In2BiTe (R-3m) by r2SCAN+rVV10 -> bandwidth of hyperbolic dispersion 0.00 eV, chroma √(a*² + b*²) 9, CIELAB lightness 86, CIELAB a* -6, CIELAB yellow-blue coordinate b* 7, smallest principal plasma frequency ħω_p 5.97 eV
CaMo5O8 (P21/c) by DFT-HSE06 -> theoretical minimum direct band gap 0.75 eV, volumetric mass density 6.78 g cm⁻³
Dy2Hg3Sn3 (Pmmm) by DFT-PBEsol -> square-wire resistivity ρ (w = 8 nm, T = 300 K) 35.9 μΩ cm
Tb7Cu3Te12 (P31m) by DFT-r2SCAN (remark: 4f levels left out) -> theoretical E_gap 0.76 eV
Zn2GeSiN4 (P21) by DFT-r2SCAN -> total (electronic + ionic) dielectric constant 9.7
MnCo2Al4 (I4/mmm) by r2SCAN, with independent particles -> film extinction coefficient at 193 nm 2.57, n_film(193 nm) 1.69
TlAsF6 (R-3) by a fit to the RPA's screening (on r2SCAN's bands) -> inverse screening length μ 1.38 Å⁻¹
AgCdGaTe3 (Cm) by Boltzmann equation in r2SCAN+rVV10 -> off-diagonal share of the lattice thermal conductivity at 300 K from r2SCAN Boltzmann transport 4.00 %, ratio of κL in the most conductive direction to that in the least conductive at 300 K (Boltzmann transport, r²SCAN) 1.32, r2SCAN BTE phonon thermal conductivity κph in the direction of poorest heat conduction at 300 K 1.42 W m⁻¹ K⁻¹, average phonon linewidth-to-frequency ratio at 300 K from the Boltzmann transport equation with r2SCAN 3.40 %, directionally averaged lattice thermal conductivity κL at 300 K from the r2SCAN phonon BTE 1.60 W m⁻¹ K⁻¹